Computed values

Task: estimate the HSE06 on r2SCAN geometries result for an O atom (bonded to 2 In, 1 Ga and 1 Zn; 3.60 Å from the defect) at interstitial H (charge -1; as a hydroxyl; nearest metals Zn at 2.4 Å, Zn at 2.4 Å, In at 2.5 Å, Ga at 2.6 Å and In at 2.6 Å) in amorphous InGaZnO4 (cooled at 270 K/ps) (remark: such values missed their lab check; a learned potential made the glass; metals trap two of the electrons, and in HSE06 such forms are almost never as stable as charge +1).
Answer: C_Q(¹⁷O) -3.48 MHz